Calculated properties

Ti substituting for Al in PdAl2 (Fm-3m) (1 in 32) was studied in optB88-vdW (remark: doubtful: it includes the strain energy of another functional's geometry), where its ΔE<sub>sub</sub> equals 0.81 eV.
Silver at the ruthenium position in rutile RuO<sub>2</sub> (1 out of 8) was studied in r2SCAN, where its ΔE<sub>sub</sub> equals 2.96 eV.
Si substituting for Zn in chalcopyrite ZnGeP2 (I-42d) (1 in 8) was studied in PBEsol (remark: doubtful), where its ΔE<sub>sub</sub> equals 1.61 eV.
Within MACE-MPA-0 (machine-learned potential), tantalum at the zinc position in zinc-blende ZnS (1 out of 27) is found to have a ΔE<sub>sub</sub> of 2.10 eV.
K substituting for La in LaCu4In (F-43m) (1 in 4) was studied in PBEsol, where its ΔE<sub>sub</sub> equals 2.56 eV.
Manganese at the titanium position in orthorhombic GaNb<sub>6</sub>Ti (Amm2) (1 out of 4) was studied in SevenNet-l3i5 (machine-learned potential), where its ΔE<sub>sub</sub> equals 0.70 eV.
Manganese at the iron position in cubic Al<sub>3</sub>FeBa (Pm-3m) (1 out of 7) was studied in HSE06 (remark: doubtful: it includes the strain energy of another functional's geometry), where its ΔE<sub>sub</sub> equals 0.70 eV.
Within r2SCAN+SOC, titanium at the hafnium position (site 1 of 2) in hexagonal Hf<sub>4</sub>C<sub>2</sub>AsTe (P-6m2) (1 out of 16) (remark: doubtful: it includes the strain energy of another functional's geometry) is found to have a ΔE<sub>sub</sub> of 0.29 eV.
Within PBEsol, magnesium at the zinc position in tetragonal Zn<sub>2</sub>Ni<sub>6</sub>N (P4/mmm) (1 out of 8) is found to have a ΔE<sub>sub</sub> of 0.00 eV.
Br substituting for Se in RbAg3Se2 (P-3m1) (1 in 12) was studied in HSE06, where its ΔE<sub>sub</sub> equals 0.99 eV.
Within r2SCAN+D3(BJ), Sb substituting for Te (3-fold site) in rhombohedral Bi2Te3 (R-3m) (1 in 21) is found to have a ΔE<sub>sub</sub> of 1.07 eV.
Iodine at the tellurium position (next to 3 Cu and 1 Ga) in trigonal GaCuTe<sub>2</sub> (P3m1) (1 out of 18) was studied in HSE06 (remark: doubtful: it includes the strain energy of another functional's geometry), where its ΔE<sub>sub</sub> equals 0.42 eV.
Yttrium at the magnesium position in β-NaFeO2-type MgSiN<sub>2</sub> (1 out of 8) was studied in PBEsol, where its ΔE<sub>sub</sub> equals 1.65 eV.
Chromium at the tantalum position in cubic Laves phase Co<sub>2</sub>Ta (1 out of 8) was studied in HSE06 (remark: doubtful: the run may have ended in a false, metastable or unconverged electronic or spin state), where its ΔE<sub>sub</sub> equals -0.75 eV.
Nickel at the silicon position in tetragonal SiS<sub>2</sub> (1 out of 8) was studied in BLYP (remark: doubtful: it includes the strain energy of another functional's geometry), where its ΔE<sub>sub</sub> equals 2.65 eV.
Within PET-OMat-S (machine-learned potential), iron at the silicon position in Mn5Si3-type Zr<sub>5</sub>Si<sub>3</sub> (1 out of 12) is found to have a ΔE<sub>sub</sub> of 2.63 eV.
Strontium at the lanthanum position (11-fold site) in monoclinic Cu<sub>2</sub>Ni<sub>5</sub>La<sub>5</sub> (C2/m) (1 out of 15) was studied in r2SCAN, where its ΔE<sub>sub</sub> equals 0.90 eV.
Silver at the titanium position in tetragonal In<sub>5</sub>Ti<sub>2</sub> (P4/mbm) (1 out of 8) was studied in HSE06 (remark: doubtful: it includes the strain energy of another functional's geometry), where its ΔE<sub>sub</sub> equals 1.30 eV.
Within r2SCAN, Re substituting for Mn (site 1 of 2) in Ti3Mn2 (P4/mmm) (1 in 16) (remark: doubtful: the cells may be in different spin or electronic states, so their differences needn't come from the stated change) is found to have a ΔE<sub>sub</sub> of -0.71 eV.
Within r2SCAN+rVV10+SOC, lutetium at the cerium position in hexagonal Al<sub>3</sub>Ni<sub>2</sub>Ce (P6/mmm) (1 out of 6) (remark: doubtful: it includes the strain energy of another functional's geometry) is found to have a ΔE<sub>sub</sub> of -0.12 eV.
Within GAM, oxygen at the phosphorus position in orthorhombic Cu<sub>2</sub>BaP<sub>4</sub> (Fddd) (1 out of 24) (remark: doubtful: it includes the strain energy of another functional's geometry) is found to have a ΔE<sub>sub</sub> of -1.73 eV.
Within HSE06, antimony at the lead position (site 4 of 4) in monoclinic Sn<sub>3</sub>Pb<sub>4</sub>Se<sub>2</sub>Te<sub>5</sub> (Cm) (1 out of 12) is found to have a ΔE<sub>sub</sub> of 1.53 eV.
Within HSE06, Cd substituting for Sn in ScAgSn (P63mc) (1 in 12) is found to have a ΔE<sub>sub</sub> of 1.31 eV.
Ru substituting for Rh (site 1 of 3) in Sr2LaRh4Sb3 (C222) (1 in 12) was studied in MACE-MPA-0 (machine-learned potential), where its ΔE<sub>sub</sub> equals 0.79 eV.
Bismuth at the selenium position (site 3 of 5) in trigonal ZnCd<sub>7</sub>Se<sub>5</sub>Te<sub>3</sub> (P3m1) (1 out of 15) was studied in PET-OMat-S (machine-learned potential), where its ΔE<sub>sub</sub> equals 2.13 eV.
Within PBEsol, Ta substituting for Ti (next to 4 Al and 8 Co) in Ti2NbCo6Al3 (Pmm2) (1 in 8) is found to have a ΔE<sub>sub</sub> of 0.94 eV.
Hf substituting for Zr (18-fold site) in Zr2Ru12Si7 (P-6) (1 in 4) was studied in r2SCAN+SOC (remark: doubtful: it includes the strain energy of another functional's geometry), where its ΔE<sub>sub</sub> equals 0.34 eV.
Cadmium at the silver position in rhombohedral GaAg<sub>2</sub>Ba<sub>4</sub> (R-3m) (1 out of 8) was studied in HSE06, where its ΔE<sub>sub</sub> equals -0.14 eV.
Hafnium at the uranium position in cubic U<sub>3</sub>As<sub>4</sub> (I-43d) (1 out of 12) was studied in HSE06 (remark: doubtful: it includes the strain energy of another functional's geometry), where its ΔE<sub>sub</sub> equals -0.52 eV.
Lead at the ruthenium position in rhombohedral RuLaBa<sub>2</sub>O<sub>6</sub> (R-3) (1 out of 4) was studied in HSE06 (remark: not the ground state; doubtful: it includes the strain energy of another functional's geometry), where its ΔE<sub>sub</sub> equals 3.25 eV.
Carbon at the silicon position in orthorhombic NiSi (Pmmn) (1 out of 16) was studied in LDA (remark: doubtful: it includes the strain energy of another functional's geometry), where its ΔE<sub>sub</sub> equals 3.75 eV.
Within PET-OMat-S (machine-learned potential), erbium at the barium position in SrSi2-type BaSi<sub>2</sub> (1 out of 8) is found to have a ΔE<sub>sub</sub> of 0.31 eV.